Simulation summary

Al₂Cu in I4/mcm, No. 140, randomly distributed substitutional Pt on Cu sites, concentration 9% on the copper sublattice, 2.9 per 100 sites overall, frozen ions, orientationally averaged
functional: r²SCAN + Kubo-Greenwood on PBEsol geometries
residual resistivity: 6.1 μΩ cm
residual resistivity per defect concentration: 2.1 μΩ cm per % of sites

TiN in Fm3̄m, No. 225, randomly distributed substitutional B on N sites, concentration 6% on the nitrogen sublattice, 2.9 per 100 sites overall, frozen ions, orientationally averaged
functional: LDA + Kubo-Greenwood on PBEsol geometries
residual resistivity: 5.6 μΩ cm
residual resistivity per defect concentration: 1.9 μΩ cm per % of sites